First-principles data

- 2H-AlN, point defect C_N, μ_tot(q = 0) = 1 μB, μ_tot(q = -1) = 0 μB: HISS + one-dimensional multiphonon theory with HSE06 coupling (remark: this level is far from its measurements; from an extrapolated curve; other routes probably dominate; near or past the s-wave limit, so it only shows fast capture; such values missed their lab check badly, and real capture can be far faster) σ_p(T = 300 K) for direct multiphonon capture of a hole at a defect of charge -1 5.2e-17 cm²
- diamond-cubic Ge [Fd-3m], N on Ge's site, net spin 0 μB at charge +1 and 1 μB at charge 0: r2SCAN + one-dimensional multiphonon theory with HSE06 coupling (remark: other routes probably dominate; depends on where the coupling is taken; such values missed their lab check badly, and real capture can be far faster) σ_p(T = 300 K) for direct multiphonon capture of a hole at a defect of charge 0 4.5e-20 cm²
- InGaZnO4 [P2/m], S on O's site, with its cations ordered, on the O site with 2 Ga + 2 Zn neighbours at a mean 2.03 Å, net spin 1 μB at charge +1 and 0 μB at charge 0, in a metastable form at charge 0: HSE06 + one-dimensional multiphonon theory (remark: one charge is never the lowest (negative U); such values missed their lab check badly, and real capture can be far faster) σ_p(T = 300 K) for direct multiphonon capture of a hole at a defect of charge 0 3e-15 cm², σ_p(T = 150 K) for direct multiphonon capture of a hole at a defect of charge 0 3.9e-15 cm², σ_p(T = 450 K) for direct multiphonon capture of a hole at a defect of charge 0 2.6e-15 cm², nonradiative hole capture coefficient at room temperature, direct multiphonon emission, for a centre initially in charge state 0 2.4e-08 cm³/s, E_a of the hole-capture cross-section σ_p(T) around 300 K (initial charge state q = 0) -0.01 eV
- monoclinic HfO2, point defect Co_i, μ_tot(q = +2) = 1 μB, μ_tot(q = +1) = 2 μB: HSE06 + one-dimensional multiphonon theory (remark: a lower electronic state was found; the host also self-traps holes; such values missed their lab check badly, and real capture can be far faster) σ_p(T = 300 K) for direct multiphonon capture of a hole at a defect of charge +1 8.9e-24 cm², σ_p(T = 450 K) for direct multiphonon capture of a hole at a defect of charge +1 2.2e-22 cm², nonradiative hole capture coefficient at room temperature, direct multiphonon emission, for a centre initially in charge state +1 5.9e-17 cm³/s, E_a of the hole-capture cross-section σ_p(T) around 300 K (initial charge state q = +1) 0.19 eV
- Si-I, point defect As_i, μ_tot(q = +1) = 0 μB, μ_tot(q = 0) = 1 μB: r2SCAN + one-dimensional multiphonon theory with HSE06 coupling (remark: one vibration describes it poorly; such values missed their lab check badly, and real capture can be far faster) σ_p(T = 300 K) for direct multiphonon capture of a hole at a defect of charge 0 2.7e-16 cm²
- wurtzite GaN, V_N–Ca_Ga center, μ_tot(q = +2) = 0 μB, μ_tot(q = +1) = 1 μB: HISS + one-dimensional multiphonon theory with HSE06 coupling (remark: from an extrapolated curve; other routes probably dominate; such values missed their lab check badly, and real capture can be far faster) direct NMP electron capture cross section, 300 K, charge state +2 5.7e-22 cm²
- beta-Si3N4 [P63/m], interstitial O, net spin 1 μB at charge -1 and 0 μB at charge -2: HISS + one-dimensional multiphonon theory with HSE06 coupling (remark: one charge is never the lowest (negative U); the carrier changes its orbital on the way; one vibration describes it poorly; from an extrapolated curve; near or past the s-wave limit, so it only shows fast capture; such values missed their lab check badly, and real capture can be far faster) σ_p(T = 300 K) for direct multiphonon capture of a hole at a defect of charge -2 1.1e-13 cm²
- monoclinic ZrO2, point defect H_i, N↑ − N↓ equivalent to 1 μB at q = 0 and 0 μB at q = -1, higher-lying local minimum at q = 0: HISS + one-dimensional multiphonon theory with HSE06 coupling (remark: one charge is never the lowest (negative U); one vibration describes it poorly; the host also self-traps holes; other routes probably dominate; near or past the s-wave limit, so it only shows fast capture; depends on where the coupling is taken; such values missed their lab check badly, and real capture can be far faster) σ_p(T = 300 K) for direct multiphonon capture of a hole at a defect of charge -1 2e-17 cm²
- β-Ga2O3, point defect Ni_Ga, Ga site, CN = 6 (O), d_avg = 2.00 Å, M = 1 μB (q = 0), 2 μB (q = -1): HISS + one-dimensional multiphonon theory with HSE06 coupling (remark: a lower electronic state was found; the host also self-traps holes; from an extrapolated curve; other routes probably dominate; such values missed their lab check badly, and real capture can be far faster) σ_p(T = 300 K) for direct multiphonon capture of a hole at a defect of charge -1 1.8e-15 cm²
- zinc-blende SiGe [F-43m], Re on Si's site, an ordered alloy, net spin 1 μB at charge 0 and 0 μB at charge -1: r2SCAN + one-dimensional multiphonon theory with HSE06 coupling (remark: other routes probably dominate; such values missed their lab check badly, and real capture can be far faster) direct NMP electron capture cross section, 300 K, charge state 0 1.4e-24 cm²
- c-In2O3, point defect Al_In, 6-coordinate In site, mean In–O bond length 2.19 Å, spin-only moments 1 μB (charge +1) and 0 μB (charge 0), charge 0 in a higher-lying local minimum: HISS + one-dimensional multiphonon theory with HSE06 coupling (remark: the carrier changes its orbital on the way; the host also self-traps holes; from an extrapolated curve; such values missed their lab check badly, and real capture can be far faster) σ_p(T = 300 K) for direct multiphonon capture of a hole at a defect of charge 0 3.9e-15 cm²
- HfSiO4 [I4_1/amd], point defect P_Si, μ_tot(q = 0) = 1 μB, μ_tot(q = -1) = 0 μB: HSE06 + one-dimensional multiphonon theory (remark: one charge is never the lowest (negative U); it has rearranged away from the named sites; one vibration describes it poorly; other routes probably dominate; depends on where the coupling is taken; such values missed their lab check badly, and real capture can be far faster) σ_p(T = 300 K) for direct multiphonon capture of a hole at a defect of charge -1 1.9e-20 cm², σ_p(T = 150 K) for direct multiphonon capture of a hole at a defect of charge -1 1.4e-20 cm², σ_p(T = 450 K) for direct multiphonon capture of a hole at a defect of charge -1 5.6e-20 cm², nonradiative hole capture coefficient at room temperature, direct multiphonon emission, for a centre initially in charge state -1 1.2e-13 cm³/s, E_a of the hole-capture cross-section σ_p(T) around 300 K (initial charge state q = -1) 0.04 eV
- 4H-SiC [P6_3mc], point defect Be_Si, Si(h) site, total magnetization 1 μ_B (q = -1) and 0 μ_B (q = -2): DD-r2SCAN + one-dimensional multiphonon theory with HSE06 coupling (remark: the carrier changes its orbital on the way; from an extrapolated curve; near or past the s-wave limit, so it only shows fast capture; such values missed their lab check badly, and real capture can be far faster) σ_p(T = 300 K) for direct multiphonon capture of a hole at a defect of charge -2 2.9e-14 cm²
- B4 ZnO, point defect Li_Zn, μ_tot(q = 0) = 1 μB, μ_tot(q = -1) = 0 μB: HSE06 + one-dimensional multiphonon theory (remark: this level is far from its measurements; such values missed their lab check badly, and real capture can be far faster) direct NMP electron capture cross section, 300 K, charge state 0 2.8e-21 cm², direct NMP electron capture cross section, 150 K, charge state 0 5.9e-23 cm², direct NMP electron capture cross section, 450 K, charge state 0 3.5e-20 cm², electron capture coefficient C_n at room temperature by direct multiphonon capture, initial charge state 0 6.5e-14 cm³/s, activation energy of the electron capture cross-section near 300 K, charge state 0 0.17 eV
- zinc-blende GaP, Zn_Ga–O_P center, μ_tot(q = -1) = 1 μB, μ_tot(q = -2) = 0 μB: r2SCAN + one-dimensional multiphonon theory with HSE06 coupling (remark: one charge is never the lowest (negative U); the pair isn't bound at some charges; one vibration describes it poorly; depends on where the coupling is taken; such values missed their lab check badly, and real capture can be far faster) direct NMP electron capture cross section, 300 K, charge state -1 8.7e-17 cm²
- low quartz (SiO2), point defect Na_i, N↑ − N↓ equivalent to 1 μB at q = 0 and 0 μB at q = -1, higher-lying local minimum at q = -1: r2SCAN + one-dimensional multiphonon theory with HSE06 coupling (remark: one charge is never the lowest (negative U); one vibration describes it poorly; other routes probably dominate; such values missed their lab check badly, and real capture can be far faster) σ_p(T = 300 K) for direct multiphonon capture of a hole at a defect of charge -1 1.2e-20 cm²
- alpha-Al2O3 [R-3c], point defect Cd_Al, μ_tot(q = 0) = 1 μB, μ_tot(q = -1) = 0 μB: HISS + one-dimensional multiphonon theory with HSE06 coupling (remark: from an extrapolated curve; other routes probably dominate; depends on where the coupling is taken; such values missed their lab check badly, and real capture can be far faster) σ_p(T = 300 K) for direct multiphonon capture of a hole at a defect of charge -1 2.1e-15 cm²